HSE06 gives a substitutional tungsten impurity at the zinc site in cubic ordered Mg0.25Zn0.75Se in P-43m, #215 (atomically ordered alloy) (remark: spin-orbit coupling matters here, and is left out; less sure for a partly filled d or f shell; the host's gap may be too narrow) a (+1/+2) charge transition level above the VBM of 1.25 eV, a (+1/+2) charge transition level below the CBM of 1.39 eV, a (0/+1) charge transition level above the VBM of 1.90 eV and a (0/+1) charge transition level below the CBM of 0.73 eV. r2SCAN predicts that Al on Ga's site next to a vacancy of Ga in wurtzite GaN in P63mc (net spin 3 μB at charge 0 and 2 μB at charge -1) (remark: the spin is unsure; this method missed its lab check) has a (−1/0) charge transition level above the VBM of 0.95 eV and a (−1/0) charge transition level below the CBM of 1.41 eV. HSE06 predicts that a substitutional niobium impurity at the indium site in zincblende indium(III) phosphide in F-43m, #216 (total spin moment of 1 μB in the +1 charge state and 2 μB in the 0 charge state) has a (0/+1) charge transition level above the VBM of 0.62 eV and a (0/+1) charge transition level below the CBM of 0.73 eV. r2SCAN gives P on C's site next to interstitial C in 4H-SiC in P63mc (on the hexagonal site of C, net spin 1 μB at charge 0 and 0 μB at charge -1) (remark: this method missed its lab check) a (−1/0) charge transition level above the VBM of 1.92 eV and a (−1/0) charge transition level below the CBM of 0.69 eV. HSE06 gives Co_Zr defect in a free-standing 1T-ZrSe2 monolayer (remark: a charge is only barely stable; such values missed their lab check) a (−2/−1) charge transition level above the VBM of 0.59 eV, a (−2/−1) charge transition level below the CBM of 0.61 eV and a (-1/-2) charge transition level relative to the vacuum level of -5.58 eV. HSE06 predicts that Zr on Ga's site next to interstitial H in β-Ga2O3 in C2/m (in its lowest form at each charge) (remark: the pair may not be bound; not checked against measurements) has a (0/+2) charge transition level above the VBM of 3.80 eV, a pressure coefficient of ε(+2/0) − EV of 2 meV/GPa and a pressure derivative of the (+2/0) level depth below the conduction-band minimum of 44 meV/GPa. HISS predicts that a substitutional rhodium impurity at the tin site in rutile stannic oxide in P42/mnm, #136 (total spin moment of 1 μB in the 0 charge state and 0 μB in the -1 charge state) (remark: this method missed its lab check) has a (−1/0) charge transition level above the VBM of 2.51 eV and a (−1/0) charge transition level below the CBM of 1.54 eV. r2SCAN+rVV10 with HSE06 band edges + a hydrogenic model with r2SCAN's band mass predicts that a silver interstitial in cubic ordered InAs0.25P0.75 in P-43m, #215 (atomically ordered alloy) (remark: a lower state may be missing; less sure for a partly filled d or f shell) has a (0/+1) charge transition level above the VBM of 1.14 eV and a (0/+1) charge transition level below the CBM of 0.01 eV. HISS gives a substitutional beryllium impurity at the aluminum site in alpha-aluminium oxide in R-3c, #167 (total spin moment of 3 μB in the +2 charge state and 2 μB in the +1 charge state) (remark: the spin is unsure; this method missed its lab check) a (+1/+2) charge transition level above the VBM of 0.89 eV and a (+1/+2) charge transition level below the CBM of 8.55 eV. r2SCAN+rVV10 with HSE06 band edges predicts that a substitutional germanium impurity at the tellurium site in cubic ordered Mg0.75Cd0.25Te in P-43m, #215 (atomically ordered alloy) (remark: spin-orbit coupling matters here, and is left out; the host's gap may be too narrow) has a (−1/0) charge transition level above the VBM of 1.47 eV, a (−1/0) charge transition level below the CBM of 1.28 eV, a (−2/−1) charge transition level above the VBM of 2.25 eV and a (−2/−1) charge transition level below the CBM of 0.51 eV. r2SCAN+rVV10 gives F_S in free-standing monolayer Janus 2H-MoSSe (remark: such values missed their lab check) a (0/+1) charge transition level above the VBM of 0.93 eV, a (0/+1) charge transition level below the CBM of 0.74 eV, a (+1/0) charge transition level relative to the vacuum level of -4.95 eV, a (−1/0) charge transition level above the VBM of 1.88 eV, a (−1/0) charge transition level below the CBM of -0.21 eV and a (0/-1) charge transition level relative to the vacuum level of -4.00 eV. HISS gives Cu on Ti's site in tetragonal SrTiO3 in I4/mcm (net spin 1 μB at charge 0 and 2 μB at charge -1, in a metastable form at charge 0) (remark: may be a broken-symmetry spin state; depends on the cell's size; the host itself traps this carrier about as well; may include a distortion of the host itself; this method missed its lab check) a (−1/0) charge transition level above the VBM of 0.60 eV and a (−1/0) charge transition level below the CBM of 3.46 eV.